Computed values

1. monoclinic HfO₂, interstitial F atom (Fᵢ), spin magnetic moments of 2 and 1 μB in charge states +1 and 0, respectively, metastable in charge state 0: HISS (remark: the same atoms are lower as another defect; the host also self-traps holes; from an extrapolated curve; such barriers missed their lab check, and real ones can be far lower) classical thermal barrier for hole capture from the 1D configuration-coordinate model, starting charge state 0 0.04 eV, Marcus hole-capture barrier, q = 0 0.04 eV
2. wurtzite GaN, Si-for-N substitution (SiN), spin magnetic moments of 1 and 2 μB in charge states +2 and +1, respectively, metastable in charge state +2: HISS (remark: one charge is never the lowest (negative U); the same atoms are lower as another defect; the carrier changes its orbital on the way; from an extrapolated curve; such barriers missed their lab check, and real ones can be far lower) Eb,n (classical, CC diagram, q = +2 before capture) 1.91 eV, classical thermal barrier for hole capture from the 1D configuration-coordinate model, starting charge state +1 0.00 eV
3. zincblende GaAs, Pt-for-Ga substitution (PtGa), N↑ − N↓ equivalent to 2 μB at q = +1 and 3 μB at q = 0: HSE06 (remark: the spin is unsure; such barriers missed their lab check, and real ones can be far lower) Eb,n (classical, CC diagram, q = +1 before capture) 2.21 eV, Marcus hole-capture barrier, q = 0 0.03 eV
4. β-Si₃N₄, Rh-for-Si substitution (RhSi), N↑ − N↓ equivalent to 2 μB at q = -1 and 3 μB at q = -2: HISS (remark: such barriers missed their lab check, and real ones can be far lower) Eb,n (classical, CC diagram, q = -1 before capture) 1.20 eV, Marcus electron-capture barrier, q = -1 1.34 eV, Marcus hole-capture barrier, q = -2 1.97 eV
5. β-Ga2O3 (space group C2/m), Hg on Ga's site, on the Ga site with 6 O neighbours at a mean 2.00 Å, net spin 2 μB at charge +1 and 1 μB at charge 0: DD-r²SCAN (remark: the host also self-traps holes; such barriers missed their lab check, and real ones can be far lower) classical thermal barrier for hole capture from the 1D configuration-coordinate model, starting charge state 0 0.26 eV, Marcus hole-capture barrier, q = 0 0.20 eV
6. α-quartz SiO₂, B–vacancy defect pair (BSi–VO), spin magnetic moments of 0 and 1 μB in charge states +1 and 0, respectively, metastable in charge state 0: DD-r²SCAN (remark: one vibration describes it poorly; from an extrapolated curve; such barriers missed their lab check, and real ones can be far lower) Eb,n (classical, CC diagram, q = +1 before capture) 0.03 eV, Marcus electron-capture barrier, q = +1 0.00 eV
7. 4H-SiC (space group P6₃mc), missing Si atom (VSi), hexagonal Si site, spin moment 2 μB in charge state 0 and 3 μB in charge state -1, metastable in charge state 0: DD-r²SCAN (remark: may be a broken-symmetry spin state; such barriers missed their lab check, and real ones can be far lower) classical thermal barrier for hole capture from the 1D configuration-coordinate model, starting charge state -1 1.58 eV, Marcus hole-capture barrier, q = -1 1.50 eV
8. α-Al2O3 (space group R-3c), Pd on Al's site, net spin 1 μB at charge 0 and 2 μB at charge -1: HSE06 (remark: the carrier changes its orbital on the way; from an extrapolated curve; such barriers missed their lab check, and real ones can be far lower) classical thermal barrier for hole capture from the 1D configuration-coordinate model, starting charge state -1 0.88 eV
9. InGaZnO₄ (space group P2/m), vanadium-for-Ga substitution, ordered cation arrangement, net magnetization 0 μB (q = +2), 1 μB (q = +1): HISS (remark: from an extrapolated curve; such barriers missed their lab check, and real ones can be far lower) Eb,n (classical, CC diagram, q = +2 before capture) 0.23 eV
10. diamond cubic Si (space group Fd-3m), interstitial Au, net spin 0 μB at charge +1 and 1 μB at charge 0: r2SCAN (remark: one charge is never the lowest (negative U); one vibration describes it poorly; from an extrapolated curve; such barriers missed their lab check, and real ones can be far lower) Eb,n (classical, CC diagram, q = +1 before capture) 0.00 eV, Marcus electron-capture barrier, q = +1 0.00 eV